Calculated properties

Calculations on the Mössbauer signal from 193Ir nuclei in F6IrTl3 (No. 71) with DFT-r2SCAN yield an iridium quadrupole splitting Δ of 0.79 mm/s, a Vzz(Ir) of 4.93 ×10²¹ V/m² and a ηQ(Ir) of 0.49.

Calculations on CuFeO6Pb2Sr2 (No. 26) with r2SCAN + SOC yield a m_orb(Fe) for M ∥ a of 0.018 μB.

Calculations on the Mössbauer signal from 193Ir nuclei in AuIr2Sn4 (No. 166) with DFT-r2SCAN yield an iridium quadrupole splitting Δ of -1.47 mm/s, a Vzz(Ir) of -9.52 ×10²¹ V/m² and a ηQ(Ir) of 0.00.

Calculations on Nb2NiAu (P4/mmm) with DFT-r2SCAN yield a Vzz(Au) of -14.6 ×10²¹ V/m², a ηQ(Au) of 0.00, an abs(CQ) for Au of 193 MHz and a highest ν_NQR(Au) of 96.4 MHz.

Calculations on Be2EuF8K2 (No. 166) with r2SCAN+U yield a magnetic Curie temperature of 0.18 K, a mean-field estimate of the ordering temperature of 0.28 K, a paramagnetic Curie–Weiss temperature of 0.28 K and a spin-wave bandwidth of 0.031 meV.

Calculations on a manganese dopant on a zinc site in Al2O4Zn spinel (No. 227) (in the growth that favours it most) with r2SCAN with HSE06 band edges yield an E_form (EF at midgap) of 0.03 eV.

With DFT-r2SCAN, we obtain for Ir4NiRh4 (No. 139) a Vzz(Ni) of 0.14 ×10²¹ V/m², an abs(CQ) for Ni of 0.545 MHz and a highest ν_NQR(Ni) of 0.273 MHz.

Calculations on NiPdTe (No. 62) with DFT-r2SCAN yield an energy width ΔE of the hyperbolic window of 0.00 eV.

With r2SCAN+rVV10, we obtain for P-43m Cu3NbS4(110) on Cmc21 Ge2ON2(110) an ideal work of separation of 0.71 J/m2 and an interface dipole potential of 0.76 eV.

With HSE06 + SOC, we obtain for free holes in B12H12Rb2 (No. 202) (remark: The holes are so heavy that they may hop rather than move in bands, which the calculation assumes) a S at carrier concentration 1e+18 cm⁻³ and T = 600 K of 962 μV/K, a S at carrier concentration 1e+19 cm⁻³ and T = 600 K of 764 μV/K, a S at carrier concentration 1e+20 cm⁻³ and T = 600 K of 566 μV/K and a S at carrier concentration 1e+21 cm⁻³ and T = 600 K of 369 μV/K.

Calculations on PdRh2V (No. 123) with r2SCAN + SOC yield a MAE per unit volume of 0.0052 MJ/m³ and a magnetic anisotropy energy (MAE) of 0.0018 meV per magnetic atom.

With r2SCAN + SOC, we obtain for AsNiPd5 (No. 123) a MAE per unit volume of 0.071 MJ/m³ and a magnetic anisotropy energy (MAE) of 0.047 meV per magnetic atom.

With HSE06 + SOC, we obtain for electrons in 21H-SiC (P3m1) a S at carrier concentration 1e+18 cm⁻³ and T = 600 K of -495 μV/K, a S at carrier concentration 1e+19 cm⁻³ and T = 600 K of -296 μV/K and a S at carrier concentration 1e+20 cm⁻³ and T = 600 K of -106 μV/K.

Calculations on CoO6Sr2Ta (No. 225) with GW (G0W0 from r2SCAN) yield a calculated E_gap of 2.9 eV.

Calculations on FeRuTe4 (No. 10) with HSE06 + SOC yield a S_undoped(600 K) of 260 μV/K and a S_undoped(900 K) of 182 μV/K.

With DFT-r2SCAN, we obtain for the Mössbauer signal from 193Ir nuclei in F6IrKRb2 (No. 12) an iridium quadrupole splitting Δ of 0.10 mm/s, a Vzz(Ir) of 0.64 ×10²¹ V/m² and a ηQ(Ir) of 0.38.

Calculations on a lanthanum dopant on a barium site in orthorhombic Ba2In2O5 (in the growth that favours it most) with r2SCAN with HSE06 band edges (remark: further charges may be stable) yield a defect formation energy at the valence band maximum (q = +1) of -1.72 eV and a defect formation energy at the valence band maximum (q = 0) of 0.45 eV.

Calculations on P4_2/m PdS(001) with a Fm-3m PbSe(100) overlayer with r2SCAN+rVV10 with HSE06 band edges yield an electron barrier from the substrate into the film of -0.16 eV.

Calculations on CoNi2Pt8 (C2/m) with DFT-r2SCAN yield a ηQ(Ni) of 0.19.

With r2SCAN+rVV10, we obtain for ML α-In2Se3 (octahedral In down)/MoSi2(110) a VL shift on addition of the two-dimensional layer of -0.378 eV.

Calculations on As3Be2PSn2 (No. 5) with DFT-r2SCAN yield a square root of the a-axis mean-square displacement of Be at 298 K of 0.094 angstrom, an rms displacement u_rms of Be along [010] at T = 298 K of 0.096 angstrom, a square root of the c-axis mean-square displacement (MSD) of Be at 298 K of 0.096 angstrom, a square root of the a-axis mean-square displacement of Sn at 298 K of 0.085 angstrom, an rms displacement u_rms of Sn along [010] at T = 298 K of 0.084 angstrom and a square root of the c-axis mean-square displacement (MSD) of Sn at 298 K of 0.084 angstrom.

With DFT-r2SCAN, we obtain for Au3CsF12Na4 (No. 204) a Vzz(Au) of -4.53 ×10²¹ V/m².

With r2SCAN+rVV10, we obtain for Cs6I5 (No. 12) an enthalpy of formation of -1.6 eV/atom.

With r2SCAN+U, we obtain for Na2NiO6Os (No. 14) a Vzz(Os) of 0.69 ×10²¹ V/m², a ηQ(Os) of 0.13, an abs(CQ) for Os of 14.2 MHz and a highest ν_NQR(Os) of 7.14 MHz.

Calculations on Li2IrO3 (C2/c) with DFT-r2SCAN yield an average Bader volume of Li of 2.8 Å3, an average Bader volume of Ir of 11.9 Å3 and an average Bader volume of O of 11.9 Å3.

Calculations on Ca8MgZn2 (No. 12) with DFT-r2SCAN yield an abs(CQ) for Zn of 9.65 MHz and a highest ν_NQR(Zn) of 2.89 MHz.

Calculations on GaNi4Pt (No. 74) with DFT-r2SCAN yield a Vzz(Pt) of 3.74 ×10²¹ V/m² and a ηQ(Pt) of 0.79.

With DFT-r2SCAN, we obtain for Rb2HgZr3O8 (R3m) a Vzz(Hg) of 65.5 ×10²¹ V/m², a ηQ(Hg) of 0.00, an abs(CQ) for Hg of 613 MHz and a highest ν_NQR(Hg) of 306 MHz.

Calculations on BaO3Sn2 (No. 5) with DFT-r2SCAN yield a one-dimensional rms displacement of Ba atoms at 298 K of 0.118 angstrom, a one-dimensional rms displacement of Sn atoms at 298 K of 0.114 angstrom and a one-dimensional rms displacement of O atoms at 298 K of 0.133 angstrom.

With DFT-r2SCAN, we obtain for the Mössbauer signal from 193Ir nuclei in IrSr2Zn6 (No. 164) an iridium quadrupole splitting Δ of -0.23 mm/s, a Vzz(Ir) of -1.49 ×10²¹ V/m² and a ηQ(Ir) of 0.00.

With r2SCAN with HSE06's shift, we obtain for amorphous Ge44In11Se26Te19 (remark: a learned potential made the glass; this method failed a lab check: Tauc gap, between like materials) a calculated Eg (Tauc) of 0.409 eV.

With DFT-r2SCAN, we obtain for CGa2LaRu2 (No. 123) a CIELAB chroma C* of 5.